Computed values

| compound | space group | system | theory | remark | result |
|---|---|---|---|---|---|
| HZO (HfZrO4) | Pc | complex formed by Al replacing Hf and interstitial H, polar orthorhombic phase, Hf and Zr in alternate (001) planes, charge +1, spin 1/2, about C1 symmetry, nucleus: O with 1 Hf at 2.13 Å, 1 Al at 2.14 Å and 1 Zr at 2.28 Å, with the most spin | r2SCAN on HSE06 geometries | a lower, rearranged state exists | ¹⁷O quadrupolar coupling constant CQ -11.8 MHz; N↑ − N↓ in the atom's Voronoi cell 0.724 electrons |
| diamond-cubic Ge | Fd-3m | N on Ge's site next to interstitial O, at the measured lattice, charge 0, spin 1/2, about C1 symmetry, nucleus: Ge with 4 Ge at 2.45 Å, 4.03 Å from the atom with the most spin, the lower in isotropic coupling's size of 2 such | PBEsol on HSE06 geometries | rough, as it's sensitive to the k-mesh; the isotropic part lacks core polarization | isotropic ⁷³Ge hyperfine constant -6.75 MHz; uniaxial part (A∥ − A_iso)/2 of the Ge-73 hyperfine tensor -1.88 MHz |
| Si2H6* on TaSi2(10-12) (Si-terminated) with 7.9 Br per nm² pre-adsorbed | - | 1.53 nm² cell | RPBE//rev-vdW-DF2 | the same calculation in rev-vdW-DF2 missed its lab check on clean surfaces; the surface itself rearranges; it may split as it lands; the layer has a lower arrangement that the search missed; may include a further rebuilding of the surface | adsorption energy E_ads (negative = bound) 0.17 eV |
| m-zirconium dioxide | - | complex formed by N replacing O and Sc replacing Zr, charge +1, at a 3-fold site of O, C1 symmetry, local vibrational mode: the only one, mainly a stretch of O-N | r2SCAN | its lab check passed, but had no case like this | isotopic shift in harmonic frequency on replacing the defect's ¹⁴N with ¹⁵N -18.1 cm⁻¹; ¹⁶O → ¹⁸O isotope shift of the harmonic frequency for an O atom 1.39 Å from the defect N atom -24.3 cm⁻¹ |
| otherwise hydrogen-covered (11-20) face of 4H-SiC | - | reaction SiCl3CH3(g) → SiCl2CH3* + Cl* (dissociative adsorption; SiCl2CH3 goes to the C atom and Cl to the Si atom) at two bonded surface atoms (bare Si and bare C), 1.07 nm² cell | transition-state theory on HSE06-D3(BJ)//r2SCAN+rVV10 | r2SCAN+rVV10 missed its lab check on barriers | log10 reaction rate (s⁻¹ per free site, from the gas, 1 Torr, 1100 °C) 1.6; log10 reaction rate (s⁻¹ per free site, from the gas, 1 Torr, 1350 °C) 1.5; log10 reaction rate (s⁻¹ per free site, from the gas, 1 Torr, 1600 °C) 1.5; log10 surface reaction rate constant (s⁻¹, from the adsorbed state, 1100 °C) 9.8; log10 surface reaction rate constant (s⁻¹, from the adsorbed state, 1350 °C) 10.1; log10 surface reaction rate constant (s⁻¹, from the adsorbed state, 1600 °C) 10.3 |
| luzonite-type Ga3AlAs4 | - | P replacing Ga, an ordered alloy | HSE06 | - | maximum stable charge state, q_max 2 e |
| HfF4(-111) | - | ligand transfer F* + SiCl2(CH3)2 → Cl* + SiFCl(CH3)2, which hands Cl to a top Hf atom (originally bonded to 6 F), 1.78 nm² cell | ωB97M-V//r2SCAN+rVV10 | r2SCAN+rVV10 missed its lab check on barriers | activation energy from the adsorbed state 0.49 eV; transition state energy with respect to the separated reactants -0.15 eV; reverse activation barrier relative to the adsorbed products 0.46 eV |
| alpha-quartz germania | P3121 | complex formed by N replacing O and P replacing Ge, in its lowest form at each charge | r2SCAN | the pair may not be bound; not checked against measurements | trace of the relaxation volume tensor for q = +1, EF at the VBM -8.5 Å³; charge-state +1 relaxation volume, Fermi level pinned to the conduction band edge -1.8 Å³ |
| an α-In2Se3-type monolayer of AlInS2Se (S-Al-Se-In-S from the bottom) | - | the polar form is the one with its fourfold metal below, in the reversed form with its fourfold metal above, on the polar form's lattice | r2SCAN | not checked against measurements | VB edge position relative to E_vac on the upper side -5.701 eV; CB edge position vs. top vacuum level -3.892 eV |
| cubic CuPd intermetallic | Pm-3m | in tension along [111], other stresses relaxed | r2SCAN | - | E_strain at tensile strain ε = 1% 1.0 meV/atom; E_strain at tensile strain ε = 2.5% 5.6 meV/atom; E_strain at tensile strain ε = 5% 20.3 meV/atom; E_strain at tensile strain ε = 7.5% 41.7 meV/atom |
| a-In–Ga–Zn–O with cation ratio In:Ga:Zn = 1:4:1 | - | O atom (bonded to 1 In and 2 Ga; 2.75 Å from the defect) at an O vacancy holding one H (charge -1; as H on metal; the missing O was bonded to 1 In, 1 Ga and 1 Zn; nearest metals Ga at 1.7 Å, In at 2.0 Å, Zn at 2.2 Å, Ga at 3.2 Å and Ga at 3.7 Å) | HSE06 on r2SCAN geometries | such values missed their lab check; a learned potential made the glass; metals trap two of the electrons, and in HSE06 such forms are almost never as stable as charge +1 | nuclear quadrupole coupling constant C_Q of ¹⁷O 6.21 MHz |
| third transition state in the aqueous cleavage of the Si-Si bond of SiF3-Si(GeH3)3 (a cluster model of SiGe) by OH⁻ | - | 3 further explicit waters, etchant at 1 mol/L, associative path; at this point: Si-Si breaks | B3LYP-D4/C-PCM | - | d(Si–Si) for the bond to the leaving group 3.308 Å; magnitude of the unstable-mode frequency 46 cm⁻¹ |
| cubic aluminum (Al) | Fm-3m | molybdenum atoms randomly occupying aluminum lattice sites, 12.0 per 100 lattice sites, atoms at rest, averaged over directions | PBEsol + Kubo-Greenwood | - | residual electrical resistivity 97.3 micro-ohm cm; concentration-normalised residual resistivity of the defects 8.1 μΩ cm per % of sites |
| MeSH adsorbed on bare monoclinic HfO2(-111) | - | coverage 0.76 per nm², intact | rev-vdW-DF2//r2SCAN+rVV10 | not checked against measurements; at best metastable, as a reacted form is lower in r2SCAN+rVV10 | adsorption energy (negative if bound) -0.99 eV |
| amorphous Si3N4 with 4.3 F and 4.3 NH per nm², with adsorbed NH2 | - | coverage 0.86 per nm², intact | r2SCAN+rVV10 | one small patch, and a learned potential made the glass; the surface is metastable, as it has a lower form; a bond of the surface opens | net QTAIM charge of the adsorbate -0.78 e; adsorbate-induced shift of the vacuum level -0.27 eV; unsigned net spin moment of the adsorbate by Hirshfeld population analysis 0.00 μB |
| diamond (carbon) | - | complex formed by Be at a substitutional site and interstitial H, net spin 1 μB at charge 0 and 0 μB at charge -1 | DD-r2SCAN | such values missed their lab check | Franck–Condon relaxation energy in charge state 0 after a vertical transition from charge state -1 0.28 eV; Huang–Rhys factor on the q = 0 potential energy surface, starting from the q = -1 structure 2.8; effective vibrational energy ħΩ of the charge 0 state along the 0/-1 configuration coordinate 99 meV; Franck–Condon relaxation energy in charge state -1 after a vertical transition from charge state 0 0.37 eV; Huang–Rhys factor on the q = -1 potential energy surface, starting from the q = 0 structure 2.9; effective vibrational energy ħΩ of the charge -1 state along the 0/-1 configuration coordinate 127 meV |